| Crystal | Symmetry | Theory | Result |
|---|---|---|---|
| Ca3P2 | P-3m1 | r2SCAN+rVV10 | volume 26.1 Å³ per atom |
| RbPaSe2S | P4/mmm | HSE06 | calculated band gap 1.59 eV |
| CaCoRuGe2 | I-4m2 | r2SCAN | net magnetic moment 0.00 μB per atom |
| LuPu2O6 | Immm | r2SCAN+U | permittivity at 633 nm (ε1) 6.3; permittivity at 633 nm (ε2) 2.4 |
| Ca2RuInN | P4/mmm | r2SCAN | electrons per atom (filled shells, Ru 4d) 7.1; band centre from the Fermi level (filled shells, Ru 4d) -2.27 eV; electrons per atom (filled shells, In 5s) 1.6; band centre from the Fermi level (filled shells, In 5s) -5.70 eV; electrons per atom (filled shells, In 5p) 2.7; band centre from the Fermi level (filled shells, In 5p) -1.73 eV |
| BaCaMnS3 | Cmcm | r2SCAN+rVV10 | hole mass (along c) 1.6 m_e; hole mass (along b) 4.9 m_e; hole mass (along a) 20 m_e |
| LuTaO4 | P21/c | r2SCAN | r2SCAN gap without the coupling 4.20 eV |
| YMnAl11 | C2/m | r2SCAN | resistivity times mean free path along worst axis 24.6 ×10⁻¹⁶ Ω m² |
| CsHf2(AsO4)3 | R-3c | r2SCAN + SOC | r2SCAN gap with the coupling 5.27 eV |
| Na4Ni(P2O7)F2 | Imma | r2SCAN+U | volume 12.8 Å³ per atom |
| Sc6Pt2S | P21/c | r2SCAN | mean Bader basin volume (Sc) 14.7 Å³; mean Bader basin volume (Pt) 39.1 Å³; mean Bader basin volume (S) 23.9 Å³ |
| Sr3AgO4 | P4/mmm | r2SCAN | largest spin moment within a sphere 0.43 μB |